First-principles data

When randomly placed P atoms on W sites in W (Im-3m) (3.0 per 100 lattice sites, atoms at rest, averaged over directions) is calculated with PBEsol + Kubo-Greenwood (remark: not checked against measurements; spin-orbit coupling, which is left out, would probably raise it), the ρ_res is 29.7 μΩ·cm and the residual resistivity per unit defect concentration is 9.9 μΩ cm per % of sites. When C atoms randomly occupying interstitial sites in RuAl (ruthenium monoaluminide) (Pm-3m, #221) (concentration of 11.8 per 100 host sites, no thermal vibrations, isotropic average) is calculated with r2SCAN + Kubo-Greenwood on PBEsol geometries (remark: not checked against measurements), the ρ_res is 87.6 μΩ·cm and the residual resistivity per unit defect concentration is 7.4 μΩ cm per % of sites. We ran PBEsol + Kubo-Greenwood on randomly distributed P_Cu substitutional defects in Cu (copper) (Fm-3m, #225) (concentration of 12.0 per 100 host sites, no thermal vibrations, isotropic average) (remark: not checked against measurements) and found that its ρ_res is 63.3 μΩ·cm and its residual resistivity per unit defect concentration is 5.3 μΩ cm per % of sites. When randomly distributed Al_Hf substitutional defects in HfN (hafnium(III) nitride) (Fm-3m, #225) (Hf-site fraction 24%, overall site fraction 12.0/100, no phonons, direction-averaged) is calculated with PBEsol + Kubo-Greenwood (remark: not checked against measurements), the ρ_res is 71.1 μΩ·cm and the residual resistivity per unit defect concentration is 5.9 μΩ cm per % of sites. When amorphous Al5Mo (melt-quenched, atoms at rest) is calculated with LDA + Kubo-Greenwood on PBEsol geometries (remark: the same calculation in r2SCAN missed its lab check on glasses; a learned potential made the glass), the residual dc resistivity is 207 μΩ·cm. When randomly distributed Sc_Si substitutional defects in ScSi (scandium monosilicide) (Cmcm, #63) (Si-site fraction 12%, overall site fraction 6.2/100, no phonons, direction-averaged) is calculated with r2SCAN + Kubo-Greenwood on PBEsol geometries (remark: not checked against measurements), the ρ_res is 162 μΩ·cm and the residual resistivity per unit defect concentration is 26 μΩ cm per % of sites. We ran PBEsol + Kubo-Greenwood on C atoms randomly occupying interstitial sites in NiSi2 (nickel disilicide) (Fm-3m, #225) (concentration of 5.8 per 100 host sites, no thermal vibrations, isotropic average) (remark: not checked against measurements; many defects may have changed form on relaxing; not fully relaxed) and found that its ρ_res is 114 μΩ·cm and its residual resistivity per unit defect concentration is 20 μΩ cm per % of sites. We ran r2SCAN + Kubo-Greenwood on PBEsol geometries on antisite disorder in RhSi (Pnma) (long-range order parameter 0.90, where 1 is ordered and 0 random, atoms at rest, averaged over directions) (remark: not checked against measurements; the host has few or slow carriers, so it may be off severalfold; a cell changed shape, which a film might not allow) and found that its ρ_res is 250 μΩ·cm.